Calculated properties

1. ordered InSe<sub>0.75</sub>S<sub>0.25</sub> (#160): optB88-vdW computed direct gap E<sub>g</sub>,dir 0.407 eV
2. As<sub>3</sub>Ga<sub>7</sub>P<sub>3</sub>Sb (#160): r2SCANh computed direct gap E<sub>g</sub>,dir 0.736 eV
3. AsBeK (#187), cell parameters taken from KBeP: HSE06 computed direct gap E<sub>g</sub>,dir 1.668 eV
4. Na2Ga2OSe3 (C2), +1% uniaxial strain along [010], other dimensions held: HISS+SOC computed direct gap E<sub>g</sub>,dir 3.411 eV